Calculated properties

Task: estimate the G0W0@ωB97X-D3(BJ)//ωB97X-D3(BJ) result for gaseous SBr2 (name: sulfur dibromide).
Answer: ionization energy of occupied level 1, counted from the highest, degenerate levels grouped 9.3 eV, ionization energy of occupied level 2, counted from the highest, degenerate levels grouped 11.1 eV, ionization energy of occupied level 3, counted from the highest, degenerate levels grouped 11.5 eV, ionization energy of occupied level 4, counted from the highest, degenerate levels grouped 13.2 eV, ionization energy of occupied level 5, counted from the highest, degenerate levels grouped 13.8 eV and ionization energy of occupied level 6, counted from the highest, degenerate levels grouped 14.8 eV

Task: estimate the transition-state theory on PBEsol result for a single Zn adatom at an A step (with a square microfacet) of Ru(0001) (remark: the same calculation in r2SCAN+rVV10 missed its lab check on barriers).
Answer: ledge-diffusion hop rate per path along the step bottom at 25 °C 30000 s⁻¹, ledge-diffusion hop rate per path along the step bottom at 100 °C 1.3e+06 s⁻¹, ledge-diffusion hop rate per path along the step bottom at 250 °C 9.6e+07 s⁻¹ and ledge-diffusion hop rate per path along the step bottom at 400 °C 1.1e+09 s⁻¹

Task: estimate the DFT-r2SCAN result for S trapped at a vacancy of Ir in IrO2 (space group P42/mnm) (S next to 3 O) (remark: rough, from a coarse k-mesh).
Answer: Ω_rel 1.5 Å³

Task: estimate the r2SCAN on HSE06 geometries result for Ga on Si's site next to a vacancy of C in 4H-SiC (space group P63mc) (4H polytype, charge 0, spin 1/2, on the hexagonal site of Si and the quasi-cubic site of C, about Cs symmetry, nucleus: C with 4 Si at 1.87 to 1.89 Å, 4.88 Å from the atom with the most spin, mean of 2 alike) (remark: in a test radical the isotropic part was over 25% off the all-electron value).
Answer: ¹³C Fermi contact term a 27.7 MHz and dipolar ¹³C hyperfine coupling constant T (A∥ = a_iso + 2T) 2.93 MHz

Q: What does DFT-r2SCAN give for a BN(100) slab (space group No. 216) (asymmetric B/N-terminated (1×1) slab, 18.0 Å thick, cut across a 0.90 Å interlayer gap and relaxed) (remark: may depend on the slab's thickness)?
A: The work function (on the side cut with B outermost) is 6.48 eV and the work function (on the side cut with N outermost) is 7.87 eV.

Q: What does r2SCAN+rVV10 give for a short-circuited IrO₂(100)/Hf₀.₅Zr₀.₅O₂(001)/IrO₂(100) capacitor with a polar Pca2_1 film and O-terminated electrodes (8 cation planes thick, ordered alloy, rutile IrO2 strained to fit the film, abrupt single-domain model, polarization counted from cubic fluorite, with 1/2 N added for each outermost cation at its top interface, polarized toward the top interface, planes counted from the interface that the polarization points away from) (remark: not checked against measurements)?
A: The PDOS of cation plane 7 at the Fermi level is 0.0034 per eV per cation and the PDOS of cation plane 8 at the Fermi level is 0.049 per eV per cation.

Task: estimate the HSE06 on r2SCAN geometries result for an O atom (bonded to 4 In at 2.07 to 2.28 Å) in amorphous In-Ga-Zn oxide (In:Ga:Zn = 3:1:1) (defect-free, quenched sample 8) (remark: such values missed their lab check; a learned potential made the glass).
Answer: NQCC C_Q for ¹⁷O -3.04 MHz

Q: What does DFT-HSE06 give for aluminum vacancy near the Al₂O₃/Al₀.₂₅Ga₀.₇₅N(0001) interface (Al₀.₂₅Ga₀.₇₅N side of interface 1, the Ga-face (0001) of Al₀.₂₅Ga₀.₇₅N facing Al₂O₃, 3.4 Å in, 4 N neighbours) (remark: one site in one model; this method missed its lab check)?
A: The effective correlation energy U_eff at charge state -1 is 0.48 eV and the effective correlation energy U_eff at charge state -2 is 0.62 eV.

Q: What does DFT-HSE06 give for the Na–Ga complex (Naᵢ–Ga_Si) in alpha-quartz SiO₂ (charge +1, spin 1/2, about C1 symmetry, nucleus: Ga with 4 O at 1.75 to 1.97 Å, part of the defect, 1.97 Å from the atom with the most spin) (remark: HSE06, which gave the structure, may spread the hole too far; the isotropic part lacks core polarization)?
A: The gallium-69 hyperfine parameter along the principal axis of weakest coupling is -59.1 MHz, the ⁶⁹Ga A-tensor eigenvalue of intermediate magnitude is -59.7 MHz and the principal value of A(⁶⁹Ga) with the greatest magnitude is -63.6 MHz.

Q: What does r2SCAN+rVV10 give for ZrCl₄ on the (111) face of fluorinated bixbyite In₂O₃ with 10.1 F/nm² (molecular adsorption, coverage 0.56 nm⁻²) (remark: one of several forms of this termination; a bond of the surface opens)?
A: The surface deformation energy is 2.59 eV, the distortion energy of the adsorbate, E_dist,ads is 1.58 eV, the adsorbate-surface interaction energy E_int at the adsorbed geometry is -6.69 eV, the nonlocal correlation contribution to the adsorption energy (dispersion) is -0.53 eV, the change in zero-point energy upon adsorption is 0.03 eV and the largest harmonic wavenumber of the adsorbed species is 400 cm⁻¹.

Task: estimate the DD-PBE0 on HSE06 geometries result for the Ge–Ge complex (Ge_Al–Ge_Al) in alpha-Al₂O₃ (charge +1, spin 1/2, about C3 symmetry, nucleus: Al with 6 O at 1.83 to 2.01 Å, 3.7 Å from the atom with the most spin, mean of 3 alike) (remark: this charge is never the stable one).
Answer: ²⁷Al quadrupolar coupling constant 2.73 MHz and Voronoi atomic spin population ρ 0.002 electrons

Q: What does r2SCAN+rVV10 give for orthorhombic antipolar HfO₂ (space group No. 61, Pbca) containing lanthanum on 6.25% and niobium on 6.25% of its cation sites (in-plane cell vectors of the polar phase's (001) plane scaled by -2% biaxial strain, own orientation of lowest energy, one special quasi-random Hf₂₈La₂Nb₂O₆₄ cell) (remark: not checked against measurements)?
A: The min(a_pc, b_pc, c_pc) is 4.957 angstrom, the intermediate pseudocubic lattice parameter is 5.152 angstrom and the longest pseudocubic lattice parameter is 5.247 angstrom.

Q: What does rev-vdW-DF2 give for BH₃* → BH₂* + H* on Mo(321) precovered with 3.0 (CH₃)₃CN/nm² (slab cell with a surface area of 1.67 nm²) (remark: not checked against measurements; the layer rearranges into a lower form than its reference; the layer has a lower arrangement that the search missed; the search may have missed a lower arrangement of the layer)?
A: The Δ_rE for separately adsorbed species is -0.69 eV.

Task: estimate the DFT-r2SCAN result for an In atom (neighbours O at 2.02, 2.09, 2.10, 2.11 and 2.48 Å; nearest metal Ga at 3.13 Å; 5.6 Å from the defect) at an O vacancy holding one H (charge 0; as H on metal; the missing O was bonded to 1 In, 2 Ga and 1 Zn; nearest metals Ga at 1.9 Å, Zn at 2.1 Å, Ga at 2.5 Å, In at 2.7 Å and Ga at 3.3 Å) in non-crystalline In–Ga–Zn oxide with [In]:[Ga]:[Zn] = 2:3:1 (remark: not checked against measurements; a learned potential made the glass; it may ionize in a larger cell; this method's Ga and In couplings were 30 to 70% too small in two measured radicals; the isotropic part lacks core polarization; this form is never the stable one in HSE06).
Answer: A_iso(¹¹⁵In) 214 MHz, smallest-magnitude eigenvalue of the In-115 hyperfine matrix 210 MHz, ¹¹⁵In A-tensor principal value (middle by absolute value) 210 MHz and A_max(¹¹⁵In) (hyperfine principal value of largest magnitude) 222 MHz

Q: What does DFT-r2SCAN give for Hf₀.₅Zr₀.₅O₂ in the tetragonal P42/nmc structure with Ag replacing 6.25% of the cations, charge-balanced by vacancies on 4.69% of the O sites (0 GPa, Hf₁₅Zr₁₅Ag₂O₆₁ quasirandom supercell, single configuration) (remark: not checked against measurements; the tetragonal cell is distorted, and is tetragonal only on average)?
A: The min(a_pc, b_pc, c_pc) is 5.113 angstrom, the intermediate pseudocubic lattice parameter is 5.115 angstrom and the longest pseudocubic lattice parameter is 5.174 angstrom.

Task: estimate the DFT-r2SCAN result for an H on metal at an O vacancy holding one H (charge +1) in amorphous oxide of In and Zn in the atomic ratio 1:1 (remark: such values missed their lab check, which had only other elements; a learned potential made the glass; some sites aren't minima in HSE06; some sites include a lasting rearrangement of the glass).
Answer: mean absolute value of C_Q(H-2) over the 6 sites bonded to 1 In plus 1 Zn 0.048 MHz and mean absolute value of C_Q(H-2) over the 3 sites bonded to 1 In plus 2 Zn 0.041 MHz

Task: estimate the HISS result for self-trapped holes (a peroxide at charge +2) in amorphous Ga-Zn oxide (Ga:Zn = 1:5) (residing within a few Å of oxygen at the upper edge of the valence band, initially bound to gallium at 1.89 Å and to zinc at 2.02, 2.08 and 2.16 Å) (remark: a learned potential made the glass; not checked against measurements, and a related check on crystals missed; a single hole may be bound too weakly; one site in one model; includes a lasting rearrangement of the glass; a lower form of another sort isn't counted).
Answer: effective correlation energy U_eff -1.92 eV

Q: What does DFT-r2SCAN give for the Si–Al complex (Si_N–Al_Si) in β-Si₃N₄ (space group No. 176) (lowest-energy structure taken separately for each charge) (remark: the pair may not be bound; not checked against measurements)?
A: The relaxation volume in charge state 0 is 19.2 Å³, the formation energy sensitivity to equibiaxial tensile strain in the (001) plane for the defect with charge 0, ∂E_form/∂ε is -713 meV/%, the dE_f/dε for uniaxial stress ∥ [100] (ε > 0 in tension, q = 0, min. over orientations) is -235 meV/% and the highest slope of formation energy vs. tensile strain among defect orientations, uniaxial stress along [100], charge 0 is -177 meV/%.

Task: estimate the ωB97X-D3(BJ) result for the protolytic elimination of CH₄ from In(CH₃)₃ + CH₃SH to form In(CH₃S)(CH₃)₂ in the gas phase.
Answer: ΔS of reaction at 1 bar and 298 K -29.1 J/(mol K) and zero-point energy correction to the reaction enthalpy 7.7 kJ mol⁻¹

Q: What does PBEsol + Landauer transport give for Si solute at the Σ19(331)[1-10] STGB in fcc Cu (on Cu sites, solute coverage 3.59 atoms/nm²) (remark: the same calculation in r2SCAN missed its lab check on pure metals' clean boundaries; may not be converged)?
A: The segregation-induced change in GB specific resistance is 0.094 fΩ m², the areal resistance is 0.346 fΩ m², the mean reflection coefficient for electrons is 28.6 % and the Landauer conductance per unit area is 0.8267 ×10¹⁵ S/m².

Task: estimate the rev-vdW-DF2 result for Sb_6 cluster on the clean MgO(100) surface (lowest-energy isomer identified, without surface reaction) (remark: the same calculation in r2SCAN+rVV10 missed its lab check; the program warned about an electronic state).
Answer: energy to remove one atom from the cluster as an isolated adatom 2.34 eV

Q: What does DFT-HSE06 give for Pb on the Al site (Pb_Al) in ordered Sc₀.₁₂₅Al₀.₈₇₅N (space group No. 8) (alloy with ordered site occupancy, 2a crystallographic site with 4 adjacent nitrogen atoms, 1.91 Å away on average)?
A: The nearest-neighbor Pb-N distance (charge state -2) is 2.42 angstrom and the Pb off-site displacement, q = -2 is 0.26 angstrom.

Q: What does DFT-r2SCAN give for an O atom (bonded to 1 In and 3 Zn at 1.97 to 2.08 Å) in a-InGaZnO₄ obtained at a quenching rate of 3 K ps⁻¹ (quenched sample no. 6, free of defects) (remark: such values missed their lab check; a learned potential made the glass)?
A: The NQCC C_Q for ¹⁷O is -2.58 MHz and the quadrupolar asymmetry parameter η_Q is 0.63.

Q: What does DFT-HSE06 give for the H–N complex (Hᵢ–N_O) in rhombohedral perovskite AlLaO₃ (lowest-energy structure taken separately for each charge) (remark: rough, as the host's stress is far from linear; the pair may not be bound; not checked against measurements)?
A: The ε(0/-2) − E_VBM at ΔV/V = -1.5% (hydrostatic) is 5.180 eV, the ε(0/-2) − E_VBM at ΔV/V = +1.5% (hydrostatic) is 5.095 eV and the (0/-2) charge transition level above the VBM at +2% biaxial strain in the (001) plane is 5.038 eV.